Calculated properties

Calculations on Ni7Sn4 (space group P-6m2, #187) with GGA-PBEsol yield a density of electronic states g(E) within roughly 0.4 eV on either side of the Fermi level of 0.591 states/eV per atom.